DFT results

1. atomic O on F-precovered Ru(0001) (11.8 F/nm²), 1.02 nm² cell: rev-vdW-DF2 (remark: this method missed its lab check on clean surfaces) formation energy w.r.t. H2O(g) + H2(g) 0.49 eV, coverage-induced change in adsorption energy from the clean surface (positive if weaker) 1.13 eV